First-principles data

Formula	Symmetry	System	Method	Remark	Result
TbHo3S6	P21/m	interstitial Tb (Tb_{i}), at the allowed chemical potentials that minimize its formation energy	r2SCAN with HSE06 band edges	further charges may be stable	E_f(q = +3, EF = E_VBM) -3.19 eV; E_f(q = +2, EF = E_VBM) -1.64 eV; E_f(q = +1, EF = E_VBM) 0.10 eV; E_f(q = 0, EF = E_VBM) 1.96 eV
wurtz-stannite Li2CdSiS4	-	Ni substitutional on Li (Ni_{Li}), at the allowed chemical potentials that minimize its formation energy	r2SCAN with HSE06 band edges	further charges may be stable	E_f(q = +2, EF = E_VBM) -1.27 eV; E_f(q = +1, EF = E_VBM) -1.23 eV; E_f(q = 0, EF = E_VBM) 0.65 eV; E_f(q = -1, EF = E_VBM) 4.10 eV